Computed values

Calculations on CH$_{3}$CH$_{2}$CH$_{2}$* → CH$_{3}$CH$_{2}$CH* + H* on the Si/Ti-terminated C54-TiSi$_{2}$(131) surface (lattice parameters a < b < c) with harmonic transition-state theory on optB88-vdW//rev-vdW-DF2 (remark: the same calculation in rev-vdW-DF2 missed its lab check on barriers) yield a log10 of the forward rate constant in s⁻¹ at 200 °C of 6.2, a log10 of the forward rate constant in s⁻¹ at 300 °C of 7.4, a log10 of the forward rate constant in s⁻¹ at 400 °C of 8.3 and a log10 of the reverse rate coefficient in s⁻¹ per surface site at 300 °C, for unit coverages of the reacting species of 5.7.
With harmonic transition-state theory on r2SCAN+rVV10//rev-vdW-DF2, we obtain for the reaction RhCl(PF3)2* → Rh(PF3)2* + Cl* on Rh(111) precovered with 12.7 H per nm² (1.57 nm² cell) (remark: the same calculation in rev-vdW-DF2 missed its lab check on clean surfaces' barriers; the slab's lower magnetic state isn't used; may be too fast, as any rise to the separated fragments isn't counted) a log10 of the forward rate constant in s⁻¹ at 200 °C of 9.7, a log10 of the forward rate constant in s⁻¹ at 300 °C of 10.2, a log10 of the forward rate constant in s⁻¹ at 400 °C of 10.5 and a log10 of the reactive uptake coefficient at 300 °C, excluding site blocking by the layer of 0.0.
Calculations on MoOCl$_{4}$* → MoOCl$_{3}$* + Cl* on Mo(110) precovered with 5.3 NH/nm² (1.12 nm² surface supercell) with harmonic transition-state theory on optB88-vdW//rev-vdW-DF2 (remark: the same calculation in rev-vdW-DF2 missed its lab check on clean surfaces' barriers; the layer rearranges into a higher form than its reference, and a lower one may exist; a pose with a barely broken bond is lower; an adsorbed state may be short-lived; it may split as it lands; no saddle, as the path falls straight to the products; may be too fast, as any rise to the separated fragments isn't counted) yield a log10 of the forward rate constant in s⁻¹ at 200 °C of 12.1, a log10 of the forward rate constant in s⁻¹ at 300 °C of 12.2 and a log10 of the forward rate constant in s⁻¹ at 400 °C of 12.2.
Calculations on decomposition of adsorbed CH$_{2}$CH to adsorbed CH$_{2}$ and adsorbed CH on the Ru(10$\bar{1}$1) surface with harmonic transition-state theory on rev-vdW-DF2 (remark: this method missed its lab check on barriers) yield a log10 of the forward rate constant in s⁻¹ at 200 °C of 5.4, a log10 of the forward rate constant in s⁻¹ at 300 °C of 6.8, a log10 of the forward rate constant in s⁻¹ at 400 °C of 7.7 and a log10 of the reverse rate coefficient in s⁻¹ per surface site at 300 °C, for unit coverages of the reacting species of -2.5.
With harmonic transition-state theory on rev-vdW-DF2, we obtain for the surface step IrF$_{6}$* + B* → IrF$_{5}$* + BF* on the (211) face of iridium (remark: this method missed its lab check on barriers) a log10 of the forward rate constant in s⁻¹ at 200 °C, per site at unit coverages of 3.6, a log10 of the forward rate constant in s⁻¹ at 300 °C, per site at unit coverages of 5.1, a log10 of the forward rate constant in s⁻¹ at 400 °C, per site at unit coverages of 6.3 and a log10 of the reverse rate coefficient in s⁻¹ per surface site at 300 °C, for unit coverages of the reacting species of -17.0.
With harmonic transition-state theory on rev-vdW-DF2, we obtain for the surface reaction SiH$_{4}$(a) → SiH$_{3}$(a) + H(a) on the Si termination of TiSi(210) (unit cell axes b < c < a) (remark: this method missed its lab check on barriers) a log10 of the forward rate constant in s⁻¹ at 200 °C of 11.2, a log10 of the forward rate constant in s⁻¹ at 300 °C of 11.6, a log10 of the forward rate constant in s⁻¹ at 400 °C of 11.9, a log10 of the reverse rate coefficient in s⁻¹ per surface site at 300 °C, for unit coverages of the reacting species of 10.6 and a log10 of the reaction probability per gas-surface collision at 300 °C of 0.0.
Calculations on the reaction Si2H6* + Cl* → SiH3SiH2* + HCl* on Si-terminated ZrSi2(021) (axes c < a < b) with harmonic transition-state theory on RPBE//rev-vdW-DF2 (remark: a pose with a barely broken bond is lower) yield a log10 of the forward rate constant in s⁻¹ at 200 °C, per site at unit coverages of -1.2, a log10 of the forward rate constant in s⁻¹ at 300 °C, per site at unit coverages of 1.4 and a log10 of the forward rate constant in s⁻¹ at 400 °C, per site at unit coverages of 3.1.
Calculations on the reaction CH3CH(CH3)NCH* → CH3C(CH3)NCH* + H* on Ni/Si-terminated NiSi(111) with harmonic transition-state theory on optB88-vdW//rev-vdW-DF2 (remark: the same calculation in rev-vdW-DF2 missed its lab check on barriers) yield a log10 of the forward rate constant in s⁻¹ at 200 °C of 2.9, a log10 of the forward rate constant in s⁻¹ at 300 °C of 4.5, a log10 of the forward rate constant in s⁻¹ at 400 °C of 5.7 and a log10 of the reverse rate coefficient in s⁻¹ per surface site at 300 °C, for unit coverages of the reacting species of 2.8.